Simulation summary

NiSb2 (Pnnm) was studied in r2SCAN meta-GGA, where its density equals 7.90 g/cm³, its energy above competing phases equals -23 meV/atom, its cohesive energy equals 3.42 eV/atom and its states at Fermi level equals 0.42 per eV per atom. Measurements on it find a density of 8.01 g/cm³ (marcasite, 298 K). BaCdS2 (Pnma) was studied in r2SCAN+rVV10, where its formation energy equals -1.64 eV/atom. In3Se4 (R-3m) was studied in r2SCAN+rVV10, where its net magnetic moment equals 0.00 μB/atom. Sn2O3 (tin sesquioxide) (R-3, rhombohedral) was studied in HSE06 hybrid DFT, where its computed least direct gap equals 3.49 eV. The (001) surface of ScGeO (P4/nmm) was studied in r2SCAN meta-GGA, where its work function equals 4.97 eV. Within r2SCAN+rVV10, LaAuIn (P-62m, hexagonal) is found to have a density of 9.98 g/cm³, an energy above competing phases of -50 meV/atom, a cohesive energy of 4.42 eV/atom and a states at Fermi level of 0.44 per eV per atom. Y8Sc7MoO24 (P-1, triclinic) was studied in r2SCAN0, where its volume equals 12.1 Å³/atom. A (111) slab of V2O3 (vanadium sesquioxide) (Ibca, orthorhombic) was studied in r2SCAN+U, where its adsorption energy of NH3 on a metal or metalloid ion equals -1.10 eV.